First-principles data

Calculations on a Mn-for-Ga substitution in cubic gallium(III) phosphide with DD-RSH-CAM yield a distance from the Mn atom to its nearest neighbour, P (charge 0) of 2.42 Å, a displacement of the Mn atom from the lattice site (charge 0) of 0.04 Å, a distance from the Mn atom to its nearest neighbour, P (charge -1) of 2.43 Å and a displacement of the Mn atom from the lattice site (charge -1) of 0.04 Å.